corundum (alumina), P interstitial (Pᵢ), chemical potentials referenced to the elemental phases by HSE (remark: a lower state may be missing; not converged with the cell's size; not checked against measurements) → formation energy with Fermi level in mid gap 7.37 eV, most stable charge with Fermi level in mid gap 3 e, formation energy with Fermi level at valence band top (charge +4) -6.90 eV, formation energy with Fermi level at valence band top (charge +3) -4.79 eV, formation energy with Fermi level at valence band top (charge +1) 4.64 eV, formation energy with Fermi level at valence band top (charge -1) 15.76 eV
single Ir adatom on fcc Co(100) by r2SCAN+rVV10 (remark: this method missed its lab check on barriers) → hopping diffusion barrier in the easiest direction 1.022 eV
Pt_Si in NbSi₂(101̄2) (Si termination, depth 1.9 Å) by BEEF-vdW on rescaled rev-vdW-DF2 geometries (remark: the same calculation in rev-vdW-DF2 missed its lab check on pure metals) → substitution energy (Pt taken from solid Pt, Si returned to solid Si) 0.80 eV, segregation energy (from the like site 4.1 Å deep, negative if this site is favored) -0.42 eV
bcc Mo(001)–hcp Ru(101̄0) contact, stack given from the bottom upwards, 7:6 matched surface cells, coherency strain up to 1.5%, azimuthal misorientation 11° between successive crystals' close-packed rows by r²SCAN (remark: this method missed its lab check; an idealized interface; it has moments that may be an artifact; a lower structure may exist) → work of adhesion (between the lower Mo and the upper Ru) 4.99 J/m²
silicon (Si) (space group Fd3̄m, cubic), Bi solute atom at an Si lattice site, coherent TB on (111),, net charge 0, dopant plus its carrier, as at high doping levels by HSE06 on r2SCAN geometries (VASP) (remark: not checked against measurements; the cell has little or no gap) → segregation energy (on the site nearest the fault plane, negative if bound) -0.046 eV, segregation energy (on the lowest site near the fault, negative if bound) -0.052 eV
O-covered Ir(111) (0.25 ML, fcc sites, 2×2), C atom (in C4H12NSi; bonded to 3 H and N; one of 2 alike) of reacted SiMe3(NMe2) (split into C4H12NSi (on Ir and O) and CH3 (on O)), adsorbate coverage of 0.98 per nm² by r2SCAN on r2SCAN+rVV10 geometries (remark: other products may be lower) → Bader charge of C (ground state) 0.28 e, Bader charge of C (with the core hole, counting its charge) -0.83 e, adsorbate's gain of Bader electrons with the core hole (which overstates the charge transfer) 0.37
amorphous mixed oxide of indium, gallium and zinc in the atomic proportions 1:1:2, In atom (bonded to 6 O; 2.35 Å from the defect) at an O vacancy holding one H (charge +1; as H on metal; the missing O was bonded to 3 In and 1 Zn; nearest metals Zn at 1.9 Å, In at 2.2 Å, In at 2.3 Å, In at 2.7 Å and Zn at 3.6 Å) by r²SCAN (remark: such values missed their lab check, which had only other elements; a learned potential made the glass; includes a lasting rearrangement of the glass) → quadrupole coupling C_Q of ¹¹⁵In -187 MHz, field-gradient asymmetry η 0.49
ferroelectric orthorhombic hafnium oxide, Hf monovacancy (V_Hf), M_tot = 1 μ_B at q = -3, M_tot = 0 μ_B at q = -4, metastable state at q = -4 by DD-r2SCAN (remark: one charge is never the lowest (negative U); such values missed their lab check) → vertical emission energy if radiative (electron capture at charge -3) 2.77 eV, vertical photoionization energy (electron release from charge -4) 6.05 eV, vertical emission energy if radiative (hole capture at charge -4) 0.83 eV, vertical photoionization energy (hole release from charge -3) 4.10 eV